Simulation summary

luzonite-type In0.25Ga0.75P(100) surface [P-43m] by the study of adsorption in HSE06 (starting from r2SCAN's structures) → E_ads of CO (HSE06) -0.07 eV
ordered Ge0.5Si0.5S2(100) surface [P21/c], slab: large by the study of adsorption in HSE06 (starting from r2SCAN+rVV10's structures) → E_ads of CO (HSE06) 0.01 eV